{"compound": "orthorhombic AlAgTe₂", "space_group": "Pmn2₁, #31", "system": "-1.6% biaxial strain in the (100) plane", "method": "r2SCAN meta-GGA", "longest Al bond length in the first coordination shell [Å]": 2.739, "relative change in the (100) interplanar spacing [%]": 1.629}
{"compound": "monoclinic BiSbAlS₄Br", "space_group": "Cm, #8", "system": "-0.8% biaxial strain in the (001) plane", "method": "r2SCAN+D3(BJ)", "longest Al bond length in the first coordination shell [Å]": 2.492, "relative change in the (001) interplanar spacing [%]": 0.934}